We ran HSE on PaS2Cl (Cmcm) and found that its calculated E_gap is 1.1 eV. We ran r²SCAN on Ce2Fe17H3 (R-3m) and found that its plasma energy ħω_p is 2.40 eV, its Fermi velocity v_F (rms) is 1.91 ×10⁵ m/s, its λ × ρ_0 is 26.1 ×10⁻¹⁶ Ω m², its ħω_p,min is 2.30 eV, its highest plasma frequency ω_p in any direction is 2.58 eV and its ρ × λ (best axis) is 23.9 ×10⁻¹⁶ Ω m².